r2SCAN+U gives Ni₂O₃ (nickel oxide) (Fddd) a volumetric mass density of 5.56 g/cc and a decomposition energy ΔEd (compound minus competing phases) of 81 meV per atom. Measurements on Ni2O3 (phase not stated) find a density of 4.8 g/cm³.
r2SCAN+rVV10 gives InBi9Sb2 (P-3m1) a volumetric mass density of 9.56 g/cc, a decomposition energy ΔEd (compound minus competing phases) of 72 meV per atom, a cohesive energy per atom of 2.56 eV/atom and a DOS(EF) of 0.53 per eV per atom.
r²SCAN gives the Fe-V-Al compound Fe₂VAl (P4/mmm) a volumetric mass density of 6.90 g/cc, a decomposition energy ΔEd (compound minus competing phases) of 64 meV per atom, a cohesive energy per atom of 4.60 eV/atom and a DOS(EF) of 0.28 per eV per atom.
PBEsol predicts that Ti₂TaMoC₄ (titanium tantalum molybdenum carbide) (P2/m) has a volumetric mass density of 8.56 g/cc, a decomposition energy ΔEd (compound minus competing phases) of 62 meV per atom and a DOS(EF) of 0.35 per eV per atom.
r2SCAN+rVV10 gives KNbS₂ (potassium niobium sulfide) (P6₃/mmc) a volumetric mass density of 4.11 g/cc, a decomposition energy ΔEd (compound minus competing phases) of -25 meV per atom and a cohesive energy per atom of 4.89 eV/atom.
r²SCAN gives Tl2Si2O5 (Fm-3) a volumetric mass density of 4.87 g/cc, a decomposition energy ΔEd (compound minus competing phases) of -7 meV per atom and a cohesive energy per atom of 5.40 eV/atom.
r²SCAN predicts that ThRu2P2 (P3221) has a volumetric mass density of 9.25 g/cc, a decomposition energy ΔEd (compound minus competing phases) of 21 meV per atom and a cohesive energy per atom of 6.18 eV/atom.
r2SCAN+U predicts that Ti₂O₃ (titanium oxide) (C2/c) has a volumetric mass density of 4.39 g/cc. In the lab, Ti2O3 (R-3c) shows a density of 4.574 g/cm³ (X-ray).
PBEsol predicts that ScMg₇N₂ (scandium magnesium nitride) (P-3m1) has a volumetric mass density of 2.25 g/cc, a decomposition energy ΔEd (compound minus competing phases) of 40 meV per atom and a DOS(EF) of 0.22 per eV per atom.
r2SCANh gives Hf₃ON₃ (I-43m) a volumetric mass density of 10.70 g/cc and a decomposition energy ΔEd (compound minus competing phases) of 114 meV per atom.
r²SCAN predicts that the Hf-Nb-Cu compound Hf₂NbCu (P4/mmm) has a volumetric mass density of 11.62 g/cc, a cohesive energy per atom of 5.77 eV/atom and a DOS(EF) of 1.046 per eV per atom.
r²SCAN predicts that the Li-Pt compound Li₂Pt₃ (R-3m) has a volumetric mass density of 14.17 g/cc, a decomposition energy ΔEd (compound minus competing phases) of 72 meV per atom, a cohesive energy per atom of 4.55 eV/atom and a DOS(EF) of 0.31 per eV per atom.
r2SCAN+rVV10 gives NiPtP₄ (nickel platinum phosphide) (P2₁/c) a volumetric mass density of 7.20 g/cc, a decomposition energy ΔEd (compound minus competing phases) of 24 meV per atom and a cohesive energy per atom of 4.80 eV/atom.
r2SCAN+rVV10 predicts that SrCaSb₂S₄F₂ (P2₁) has a volumetric mass density of 4.05 g/cc, a decomposition energy ΔEd (compound minus competing phases) of 6 meV per atom and a cohesive energy per atom of 4.35 eV/atom.
r²SCAN gives La3S4 (Cmmm) a volumetric mass density of 4.41 g/cc, a decomposition energy ΔEd (compound minus competing phases) of 97 meV per atom, a cohesive energy per atom of 5.76 eV/atom and a DOS(EF) of 0.32 per eV per atom. Experimentally, La3S4 (I-43d) has a density of 5.44 g/cm³ (x-ray) and a cohesive energy of 971.2 kcal/mol.
r2SCAN+rVV10 gives InGePS (P6₃mc) a volumetric mass density of 4.31 g/cc, a decomposition energy ΔEd (compound minus competing phases) of 79 meV per atom and a cohesive energy per atom of 3.64 eV/atom.
r2SCAN+rVV10 gives ZrNbS₄ (zirconium niobium sulfide) (P-3m1) a volumetric mass density of 4.08 g/cc, a decomposition energy ΔEd (compound minus competing phases) of 64 meV per atom, a cohesive energy per atom of 5.62 eV/atom and a DOS(EF) of 0.27 per eV per atom.
r²SCAN predicts that K₃NaSr₃Mn₁₂Ga₄As₁₄Te₂ (P-3m1) has a volumetric mass density of 4.52 g/cc and a cohesive energy per atom of 3.35 eV/atom.
r²SCAN gives Rb6BaSnNb6O21 (R3) a volumetric mass density of 5.80 g/cc, a decomposition energy ΔEd (compound minus competing phases) of 32 meV per atom and a cohesive energy per atom of 5.75 eV/atom.
r²SCAN gives Fe₁₀Co₃Si₁₁ (iron cobalt silicide) (P3) a volumetric mass density of 6.59 g/cc, a decomposition energy ΔEd (compound minus competing phases) of 35 meV per atom, a cohesive energy per atom of 4.97 eV/atom and a DOS(EF) of 0.19 per eV per atom.
r²SCAN gives LaAgO₂ (lanthanum silver oxide) (R-3m) a volumetric mass density of 5.95 g/cc, a decomposition energy ΔEd (compound minus competing phases) of 23 meV per atom and a cohesive energy per atom of 5.49 eV/atom.
r²SCAN gives InGa₂N₃ (indium gallium nitride) (Cmc2₁) a volumetric mass density of 6.48 g/cc, a decomposition energy ΔEd (compound minus competing phases) of 12 meV per atom and a cohesive energy per atom of 4.18 eV/atom.
r²SCAN predicts that Sr₆Sn₂NH (Fm-3m) has a volumetric mass density of 4.49 g/cc, a decomposition energy ΔEd (compound minus competing phases) of -52 meV per atom and a cohesive energy per atom of 3.26 eV/atom.
r²SCAN gives BPO3 (R3) a volumetric mass density of 2.75 g/cc, a decomposition energy ΔEd (compound minus competing phases) of 166 meV per atom and a cohesive energy per atom of 5.75 eV/atom.
r²SCAN gives the Ti-Mo compound Ti₃Mo (Immm) a volumetric mass density of 5.98 g/cc, a decomposition energy ΔEd (compound minus competing phases) of 18 meV per atom, a cohesive energy per atom of 4.97 eV/atom and a DOS(EF) of 1.21 per eV per atom.
r2SCAN+U predicts that Be₃Fe₂Si₆O₁₈ (P6/mcc) has a volumetric mass density of 2.80 g/cc and a decomposition energy ΔEd (compound minus competing phases) of 8 meV per atom.
r²SCAN predicts that Ni2O(SO4) (C2/m) has a volumetric mass density of 3.98 g/cc and a cohesive energy per atom of 4.59 eV/atom.
r²SCAN predicts that LaB₂C₂ (P4/mbm) has a volumetric mass density of 5.27 g/cc, a decomposition energy ΔEd (compound minus competing phases) of -87 meV per atom, a cohesive energy per atom of 6.83 eV/atom and a DOS(EF) of 0.18 per eV per atom.
r²SCAN gives AcRh₃O₆ (actinium rhodium oxide) (C2/m) a volumetric mass density of 7.53 g/cc, a decomposition energy ΔEd (compound minus competing phases) of 9 meV per atom and a cohesive energy per atom of 5.31 eV/atom.
r²SCAN predicts that ordered Hf₀.₅Zr₀.₅N (R-3m) has a volumetric mass density of 10.43 g/cc, a decomposition energy ΔEd (compound minus competing phases) of 21 meV per atom and a DOS(EF) of 0.16 per eV per atom.
r2SCAN+rVV10 predicts that SrTe3 (P-421m) has a volumetric mass density of 5.92 g/cc, a decomposition energy ΔEd (compound minus competing phases) of 74 meV per atom and a cohesive energy per atom of 3.29 eV/atom.
r²SCAN predicts that TaNbC2 (R-3m) has a volumetric mass density of 11.06 g/cc, a decomposition energy ΔEd (compound minus competing phases) of 18 meV per atom, a cohesive energy per atom of 8.07 eV/atom and a DOS(EF) of 0.33 per eV per atom.